{"compound": "rhombohedral Ti2Os3P2", "space_group": "R3m", "method": "PET-OMat-S (machine-learned potential)", "C44 [GPa]": 59.11, "Poisson's ratio from the Hill-averaged bulk and shear moduli": 0.358, "longitudinal sound speed in the polycrystalline material [km/s]": 5.087, "S-wave velocity of the polycrystalline material [km/s]": 2.389, "Debye temperature from elastic wave velocities [K]": 325.9}
{"compound": "Hf2CrIn", "space_group": "Cmmm", "method": "PBEsol+DMFT", "largest paramagnetic-state d-shell local moment at long times [μB]": 0.355, "maximum instantaneous local moment of a d shell [μB]": 1.880, "ratio of the quasiparticle effective mass to the band mass": 1.209}
{"compound": "orthorhombic AlB2P2As", "space_group": "Imm2", "method": "MACE-MPA-0 (machine-learned potential)", "volume per atom [Å^3/atom]": 15.0}
{"compound": "orthorhombic RhPt2Zn", "space_group": "Cmmm", "system": "biaxial ε∥ = -4.5%, (001) plane", "method": "r²SCAN", "maximum first-shell bond length around zinc [Å]": 2.906, "out-of-plane strain ε⊥ for the (001) orientation [%]": 5.976}
{"compound": "trigonal CoNiCuAl3", "space_group": "P3m1", "system": "biaxial ε∥ = +0.8%, (11-20) plane", "method": "HSE", "electronic density of states near the Fermi level (within about 0.2 eV) [states/eV per atom]": 0.269}
{"compound": "Ba2AlBiO6", "space_group": "Fm-3m", "method": "SCAN", "calculated band gap [eV]": 0.31}
{"compound": "PdAuIn2", "space_group": "Fm-3m", "method": "PET-OMAD-S (machine-learned potential)", "volume per atom [Å^3/atom]": 18.3}
{"compound": "monoclinic NbAs2 (niobium diarsenide)", "space_group": "C2/m", "system": "biaxial ε∥ = +3%, (100) plane", "method": "HISS+SOC", "E_strain [meV per atom]": 28.43, "half-trace of the in-plane stress tensor (compression negative) [GPa]": 8.039}
{"compound": "tetragonal MnFe3Ag2Al6", "space_group": "I4mm", "method": "r²SCAN", "remark": "doubtful", "electronic density of states near the Fermi level (within about 0.4 eV) [states/eV per atom]": 0.396, "spin polarization ratio near the Fermi energy [%]": -20.35, "Voigt–Reuss–Hill shear modulus [GPa]": 72.90, "VRH Young's modulus [GPa]": 181.2, "highest Γ-point phonon frequency of the simulation cell [cm-1]": 390.8, "maximum local spin moment [μB]": 3.372}
{"compound": "rhombohedral Cs3TaSeTe3", "space_group": "R3m", "method": "PET-OMat-S (machine-learned potential)", "lowest zone-centre optic mode frequency (negative when imaginary) [cm-1]": 24.13}
{"compound": "NbWVC3", "space_group": "Amm2", "method": "GGA-PBEsol", "ρ(300 K) [μΩ·cm]": 57.4}
{"compound": "orthorhombic NbPdGeSi", "space_group": "Pmn21", "method": "HISS", "volume per atom [Å^3/atom]": 16.2}
{"compound": "hexagonal LaPdSi", "space_group": "P63/mmc", "method": "N12", "volume per atom [Å^3/atom]": 21.4}
{"compound": "B1 lead selenide", "system": "+1.5% [110]/[001] shear strain", "method": "M11", "calculated minimum vertical band gap [eV]": 4.820, "measured": "unstrained PbSe (rocksalt, Fm-3m): smallest direct gap = 0.29 eV (300 K, direct)"}
{"compound": "rhombohedral ScAuS2", "space_group": "R3m", "method": "mBJ", "electron effective mass [m_e]": 0.56}
{"compound": "monoclinic CoAg4Sn", "space_group": "C2/m", "method": "GGA-PBEsol", "remark": "without LO-TO splitting", "highest phonon wavenumber at q = 0 (without LO–TO splitting) [cm-1]": 195}